Relaxed structures from a DFT study of P on C's site near the interface of SiO2 on the polar faces of 4H-SiC

They can include metastable forms and reference structures, such as a clean host or a free molecule. Learned potentials proposed many of the starting structures, and made any amorphous part.

A periodic cell (C181H16O126PSi240, charge +1), relaxed in HSE06:
564
Lattice="10.6704 11.089 0 -11.524 11.089 0 -0.8096 0.6209 25.9901" pbc="T T T"
C 4.059 4.633 0.513
C 3.631 15.724 0.513
C -7.93 7.625 0.637
C 3.167 7.623 0.639
C 0.969 5.299 0.735
C -4.942 6.863 0.713
C 6.154 6.863 0.714
C -2.824 9.031 0.714
C 8.272 9.03 0.715
C -3.562 12.136 0.741
C 7.536 12.133 0.745
C -6.592 12.722 0.659
C 4.506 12.724 0.662
C 0.542 16.389 0.732
C 1.885 2.381 0.774
C -1.084 3.051 0.807
C -1.914 6.067 0.817
C 0.182 8.289 0.816
C -5.793 9.817 0.792
C 5.303 9.817 0.794
C -8.781 10.56 0.773
C 2.317 10.56 0.771
C -0.674 11.203 0.779
C 10.424 11.2 0.784
C 1.46 13.47 0.772
C -1.511 14.141 0.801
C -4.493 14.979 0.789
C 6.605 14.978 0.789
C -2.34 17.156 0.814
C -0.245 19.378 0.816
Si 2.751 5.85 1.179
Si -7.898 13.986 1.243
Si 3.199 13.988 1.242
Si 2.324 16.942 1.178
Si -6.223 8.086 1.339
Si 4.874 8.085 1.34
Si -4.065 10.327 1.279
Si 7.033 10.326 1.281
Si -5.789 16.218 1.301
Si 5.308 16.219 1.3
Si 0.606 3.579 1.398
Si -2.361 4.319 1.401
Si -0.227 6.584 1.445
Si -3.245 7.321 1.357
Si 1.894 8.818 1.352
Si -1.117 9.5 1.385
Si -7.065 11.043 1.371
Si 4.033 11.043 1.37
Si -10.065 11.75 1.393
Si 1.032 11.751 1.39
Si -4.929 13.264 1.359
Si 6.169 13.264 1.36
Si 0.179 14.668 1.393
Si -2.788 15.408 1.398
Si -0.654 17.673 1.444
Si -3.671 18.409 1.357
Si 1.467 19.907 1.353
Si -1.544 20.587 1.388
Si -1.893 12.454 1.507
Si 9.205 12.453 1.511
C 2.75 5.842 3.13
C 2.323 16.932 3.13
C -3.222 7.319 3.239
C -6.221 8.072 3.223
C 4.876 8.072 3.224
C 1.904 8.805 3.239
C -4.064 10.313 3.197
C 7.033 10.312 3.199
C -7.063 11.036 3.248
C 4.034 11.036 3.249
C -4.931 13.24 3.244
C 6.167 13.24 3.245
C -7.904 13.987 3.169
C 3.192 13.988 3.169
C -5.798 16.2 3.201
C 5.3 16.201 3.201
C -3.649 18.407 3.239
C 1.478 19.894 3.239
C 0.619 3.609 3.274
C -2.363 4.357 3.271
C -0.222 6.572 3.297
C -1.099 9.521 3.266
C -10.056 11.757 3.271
C 1.041 11.757 3.268
C -1.923 12.477 3.34
C 9.175 12.477 3.344
C 0.191 14.698 3.27
C -2.79 15.446 3.27
C -0.649 17.66 3.297
C -1.525 20.609 3.268
Si 2.341 4.125 3.824
Si 4.446 6.34 3.824
Si -4.507 8.572 3.836
Si 6.591 8.571 3.836
Si -6.216 14.476 3.845
Si 4.882 14.477 3.843
Si 1.913 15.216 3.822
Si 4.02 17.431 3.824
Si 0.21 1.895 3.926
Si -0.653 4.844 3.895
Si -3.661 5.595 3.856
Si 1.496 7.071 3.852
Si -1.517 7.804 3.89
Si -7.492 9.307 3.867
Si 3.605 9.307 3.866
Si 0.617 10.026 3.881
Si 8.726 10.75 3.902
Si -2.373 10.751 3.901
Si -5.354 11.518 3.863
Si 5.743 11.518 3.863
Si -8.34 12.268 3.86
Si 2.757 12.269 3.858
Si -0.218 12.985 3.922
Si -3.228 13.722 3.892
Si 7.871 13.723 3.892
Si -1.081 15.933 3.894
Si -4.088 16.683 3.856
Si 1.069 18.161 3.853
Si -1.944 18.892 3.891
Si 0.191 21.115 3.883
C 2.343 4.126 5.735
C -3.656 5.597 5.747
C 4.452 6.342 5.727
C 1.493 7.072 5.746
C -4.508 8.567 5.735
C 6.589 8.566 5.736
C -6.213 14.47 5.745
C 4.885 14.471 5.744
C 1.914 15.217 5.733
C -4.084 16.685 5.747
C 4.025 17.433 5.728
C 1.066 18.163 5.748
C 0.201 1.898 5.799
C -0.655 4.85 5.773
C -1.513 7.808 5.772
C -7.491 9.305 5.76
C 3.606 9.304 5.762
C 0.62 10.03 5.776
C -2.375 10.755 5.781
C 8.725 10.755 5.78
C -5.355 11.506 5.755
C 5.742 11.506 5.756
C -8.34 12.262 5.761
C 2.756 12.263 5.761
C -0.229 12.988 5.795
C -3.229 13.722 5.772
C 7.871 13.722 5.772
C -1.083 15.939 5.772
C -1.941 18.896 5.773
C 0.194 21.119 5.777
Si 0.641 3.629 6.378
Si -2.37 4.362 6.369
Si 2.762 5.843 6.379
Si -0.216 6.579 6.367
Si -3.234 7.329 6.358
Si -6.213 8.068 6.366
Si 4.884 8.063 6.362
Si 1.905 8.795 6.381
Si -1.088 9.532 6.396
Si -4.084 10.278 6.392
Si 7.018 10.278 6.387
Si -7.061 11.026 6.387
Si 4.036 11.027 6.384
Si -10.042 11.757 6.401
Si 1.051 11.76 6.395
Si -1.947 12.485 6.382
Si 9.153 12.484 6.382
Si -4.94 13.226 6.374
Si 6.16 13.229 6.368
Si -7.911 13.981 6.384
Si 3.183 13.986 6.377
Si 0.212 14.719 6.377
Si -2.798 15.45 6.37
Si -5.796 16.199 6.357
Si 5.302 16.202 6.356
Si 2.335 16.935 6.378
Si -0.643 17.668 6.368
Si -3.661 18.416 6.359
Si 1.481 19.888 6.386
Si -1.513 20.62 6.396
C -2.365 4.36 8.248
C -0.211 6.584 8.244
C -3.236 7.336 8.234
C -2.794 15.448 8.249
C -5.798 16.201 8.242
C 5.3 16.204 8.24
C -0.639 17.672 8.244
C -3.663 18.423 8.236
C 0.646 3.63 8.256
C 2.759 5.842 8.279
C -6.21 8.067 8.261
C 4.886 8.059 8.258
C -9.189 8.8 8.276
C 1.905 8.793 8.272
C -1.086 9.538 8.282
C -4.084 10.281 8.284
C 7.02 10.281 8.279
C -7.062 11.022 8.284
C 4.033 11.022 8.292
C -10.044 11.761 8.291
C 1.047 11.765 8.285
C -1.949 12.482 8.255
C 9.151 12.481 8.255
C -4.945 13.216 8.256
C 6.159 13.22 8.251
C -7.911 13.976 8.283
C 3.183 13.983 8.277
C 0.217 14.72 8.256
C 2.331 16.935 8.277
C -1.51 20.625 8.281
Si -1.055 3.107 8.843
Si -1.935 6.119 8.816
Si -1.485 14.197 8.844
Si -4.533 14.946 8.829
Si 6.567 14.953 8.828
Si -2.361 17.205 8.82
Si 1.052 5.347 8.905
Si -4.932 6.836 8.882
Si -7.907 7.57 8.909
Si 3.188 7.565 8.909
Si 0.195 8.301 8.896
Si -2.801 9.049 8.899
Si -5.789 9.786 8.916
Si 5.322 9.772 8.892
Si -8.764 10.525 8.91
Si 2.312 10.519 8.887
Si -11.758 11.267 8.903
Si -0.669 11.269 8.902
Si -3.653 12.008 8.909
Si 7.451 12.009 8.905
Si -6.642 12.741 8.934
Si 4.46 12.761 8.908
Si -9.613 13.491 8.919
Si 1.481 13.495 8.915
Si -7.49 15.696 8.912
Si 3.607 15.706 8.909
Si 0.626 16.438 8.906
Si -5.359 17.917 8.883
Si -0.225 19.39 8.895
Si -3.222 20.134 8.897
C -1.043 3.094 10.704
C -1.935 6.125 10.663
C -1.474 14.184 10.705
C -4.541 14.934 10.679
C 6.56 14.942 10.681
C -2.362 17.212 10.668
C 1.05 5.343 10.815
C -4.929 6.834 10.779
C -7.901 7.573 10.813
C 3.191 7.565 10.822
C 0.192 8.296 10.789
C -2.8 9.049 10.794
C -5.787 9.785 10.821
C 5.328 9.767 10.801
C -8.767 10.527 10.797
C 2.299 10.519 10.781
C -11.762 11.274 10.795
C -0.671 11.279 10.797
C -3.651 12.011 10.817
C 7.455 12.014 10.82
C 4.459 12.767 10.842
C -9.616 13.5 10.825
C 1.479 13.504 10.827
C -7.486 15.696 10.82
C 3.612 15.708 10.818
C 0.625 16.433 10.817
C -5.358 17.916 10.785
C -0.227 19.383 10.784
C -3.223 20.133 10.794
C -6.646 12.739 10.862
Si -2.359 4.36 11.081
Si -2.795 15.445 11.085
Si 4.02 11.004 11.268
Si -1.501 1.427 11.447
Si 0.605 3.621 11.45
Si -5.323 5.1 11.381
Si 2.762 5.835 11.448
Si -0.262 6.56 11.386
Si -3.214 7.304 11.38
Si -9.196 8.804 11.41
Si 1.891 8.785 11.418
Si -1.084 9.547 11.393
Si -4.079 10.281 11.434
Si 7.038 10.284 11.429
Si -10.048 11.766 11.401
Si 1.032 11.78 11.405
Si -1.95 12.518 11.443
Si -4.922 13.25 11.443
Si 6.194 13.262 11.437
Si -5.752 16.173 11.382
Si 2.335 16.945 11.446
Si -0.685 17.652 11.391
Si -3.64 18.387 11.383
Si -1.499 20.629 11.386
Si 4.897 8.045 11.46
Si -6.195 8.064 11.458
Si -7.074 10.999 11.475
Si -7.923 13.988 11.494
Si 3.166 14.011 11.486
Si 0.169 14.716 11.453
C -2.344 4.355 12.803
C -2.79 15.429 12.808
C -5.274 5.091 13.261
C -0.301 6.525 13.286
C -3.194 7.274 13.275
C -9.209 8.805 13.282
C 1.84 8.752 13.307
C -1.078 9.565 13.265
C -4.08 10.277 13.324
C 7.085 10.268 13.324
C -10.042 11.769 13.258
C 0.997 11.795 13.275
C -5.7 16.144 13.262
C 2.351 16.98 13.35
C -0.712 17.621 13.292
C -3.623 18.356 13.28
C -1.476 20.634 13.256
C -1.503 1.452 13.427
C 0.564 3.626 13.402
C 2.78 5.844 13.355
C 4.928 7.999 13.419
C -6.174 8.058 13.4
C -7.075 10.979 13.398
C -1.979 12.544 13.414
C -4.909 13.258 13.373
C 6.239 13.314 13.382
C 0.123 14.72 13.413
P 4.02 10.972 13.49
C -7.942 14.005 13.457
C 3.14 14.091 13.457
Si -0.897 4.798 13.836
Si -3.45 5.446 13.783
Si -1.505 7.818 13.841
Si -1.342 15.887 13.841
Si -3.889 16.521 13.788
Si -1.923 18.899 13.843
Si -2.702 2.912 13.867
Si 4.561 6.237 13.923
Si -6.541 6.309 13.918
Si 1.385 7.021 13.898
Si -10.458 10.049 13.877
Si 0.611 10.052 13.9
Si -2.38 10.774 13.926
Si 8.795 10.758 13.924
Si -3.188 13.974 13.863
Si 0.99 18.183 13.888
Si 0.237 1.875 13.99
Si 2.245 4.18 14.04
Si -4.432 8.527 13.956
Si 6.675 8.515 13.97
Si -7.536 9.217 14.03
Si -5.356 11.514 13.966
Si -8.359 12.232 13.957
Si -0.276 12.976 13.997
Si -6.176 14.483 13.957
Si 4.931 14.53 13.967
Si 1.791 15.347 14.038
Si 3.482 8.938 14.142
Si 6.02 11.604 14.054
Si 2.546 12.455 14.055
C -2.362 4.42 15.125
C -2.814 15.494 15.127
H 0.828 18.254 15.335
H 1.254 7.079 15.351
O -6.303 6.161 15.544
O -1.552 7.946 15.47
O -10.419 10.216 15.52
O 0.709 10.234 15.538
O -1.987 19.023 15.473
O 0.435 1.658 15.648
O 4.764 6.114 15.554
O -4.101 8.557 15.585
O 6.993 8.569 15.595
O -7.773 8.939 15.644
O -2.36 10.508 15.555
O 8.762 10.501 15.553
O -5.46 11.533 15.582
O 5.814 11.563 15.642
O -8.567 12.116 15.585
O -6.007 14.691 15.586
O 5.089 14.722 15.593
O 1.98 4.464 15.654
O 3.258 8.757 15.733
O 2.392 12.312 15.673
O -0.123 12.721 15.659
O 1.54 15.6 15.653
Si -2.609 8.999 16.126
Si -3.028 20.085 16.13
H -2.377 4.456 16.21
Si -9.988 11.632 16.217
H -2.834 15.533 16.212
Si 1.011 11.665 16.267
Si -6.358 15.958 16.527
Si 4.753 16.009 16.522
H -0.67 1.79 17.116
Si 2.373 5.053 17.119
Si -8.031 8.253 17.108
H -1.207 12.852 17.076
Si 1.96 16.236 17.095
O 2.003 17.848 17.081
O 2.394 6.668 17.197
Si 3.025 8.153 17.234
Si -5.322 11.835 17.151
Si 5.834 11.85 17.223
O -4.096 12.864 17.341
O 7.043 12.886 17.414
O -7.664 15.588 17.402
O 3.438 15.664 17.389
O -4.831 5.272 17.655
O -2.34 8.94 17.692
O -6.657 12.546 17.746
O 4.468 12.56 17.735
O -5.285 16.347 17.661
O -2.787 20.031 17.697
O -6.576 8.185 17.791
O -9.869 11.496 17.816
O 4.497 8.159 17.877
O -5.049 10.401 17.865
O 6.034 10.396 17.91
O 1.173 11.469 17.85
O -1.05 1.547 17.968
O -1.536 12.644 17.959
O -9.028 9.103 18.055
O 2.031 9.06 18.122
O 1.475 4.476 18.328
O 1.072 15.684 18.325
Si -2.946 13.25 18.406
Si 8.229 13.264 18.437
O -2.33 3.795 18.528
O -2.837 14.873 18.521
Si -5.531 9.06 18.64
O -2.134 6.489 18.738
Si 5.552 9.058 18.696
O -2.593 17.574 18.726
Si -2.714 7.991 18.942
Si -9.618 10.325 18.939
O -4.325 8.057 19.019
Si 1.443 10.306 18.978
Si -3.143 19.083 18.953
Si 4.112 13.311 19.137
O -4.753 19.163 19.073
Si -6.975 13.283 19.159
Si -5.216 5.037 19.254
O -8.536 13.652 19.333
O 2.549 13.694 19.259
Si -5.667 16.11 19.261
O -6.054 14.557 19.429
O 5.038 14.579 19.416
Si -2.383 5.081 19.511
Si -2.848 16.165 19.499
Si 1.449 14.803 19.648
Si 1.869 3.66 19.686
H -6.259 5.943 19.725
O 0.037 10.018 19.694
H -6.724 17.003 19.726
O -0.356 21.125 19.662
O -3.368 12.552 19.8
O 7.791 12.566 19.824
O -6.233 9.528 20.001
O 4.841 9.549 20.042
O -3.87 5.216 20.133
O -4.325 16.32 20.14
O 0.518 2.97 20.246
O -8.576 10.652 20.155
O 2.492 10.663 20.177
O 0.092 14.104 20.184
O -2.089 8.612 20.279
O -6.535 12.221 20.28
O 4.52 12.248 20.27
O -2.477 19.706 20.267
O -1.303 4.852 20.681
Si -7.03 10.745 20.676
Si 4.038 10.775 20.694
O -1.752 15.944 20.654
Si -1.423 20.788 20.829
O 2.417 4.653 20.873
Si -1.039 9.69 20.851
O 2.01 15.743 20.871
Si -0.514 3.597 21.34
O -1.87 10.983 21.343
O 9.268 10.985 21.348
Si -2.864 12.263 21.301
Si 8.264 12.257 21.327
Si -0.945 14.692 21.294
O -1.986 13.556 21.741
O -1.561 2.472 21.796
O 1.054 6.701 21.767
O 0.632 17.783 21.761
O -0.265 9.006 22.095
O -0.653 20.098 22.072
Si 1.658 5.252 22.182
O -6.576 10.669 22.229
O 4.498 10.715 22.243
O -4.185 12.04 22.226
O 6.925 12.019 22.225
Si 1.233 16.333 22.174
O 0.424 4.225 22.52
O -0.009 15.306 22.485
Si 0.191 7.628 22.776
Si -0.223 18.719 22.766
Si -5.48 11.526 23.077
Si 5.624 11.537 23.086
O -1.125 6.778 23.226
O -1.544 17.878 23.223
O 2.551 5.511 23.505
O 2.111 16.588 23.507
O -6.313 12.652 23.848
O 4.814 12.675 23.863
O -2.267 4.457 24.132
O 1.144 7.914 24.057
O -2.691 15.552 24.127
O 0.726 19.004 24.051
O -7.412 14.788 24.24
O 3.682 14.791 24.243
O -6.022 5.995 24.328
O -7.161 8.187 24.287
O -4.42 8.249 24.304
O 3.933 8.181 24.288
O 6.157 10.648 24.309
O -4.933 10.653 24.308
O -1.768 13.122 24.339
O -6.442 17.081 24.331
O -4.848 19.336 24.305
O -1.329 2.033 24.353
O -8.717 10.118 24.352
O 2.376 10.111 24.35
O -2.386 10.379 24.36
O -11.101 11.24 24.357
O 0 11.254 24.353
O -8.906 12.674 24.387
O 2.208 12.665 24.382
O -2.819 21.472 24.361
Si -1.507 5.87 24.497
Si -1.93 16.966 24.492
Si -7.84 16.265 24.616
Si 3.251 16.267 24.616
Si -5.779 7.517 24.836
Si 5.317 7.515 24.838
Si -8.656 8.564 24.778
Si 2.438 8.559 24.78
Si -7.452 13.293 24.766
Si 3.654 13.297 24.769
Si -3.783 9.675 24.851
Si 7.312 9.674 24.853
Si -9.601 11.321 24.922
Si 1.5 11.321 24.919
Si -1.466 11.631 24.907
Si 9.633 11.627 24.914
Si -2.297 3.12 25.075
Si -2.728 14.212 25.068
O -0.099 5.661 25.316
O -0.524 16.754 25.312
O -2.542 6.761 25.376
O -4.079 13.235 25.357
O 7.028 13.227 25.362
O -2.965 17.855 25.374
H 0.992 3.01 25.671
H -0.647 8.865 25.711
H -6.634 10.449 25.69
H 4.463 10.448 25.692
H 0.568 14.099 25.668
H -5.272 15.587 25.685
H 5.827 15.587 25.685
H -1.074 19.954 25.712
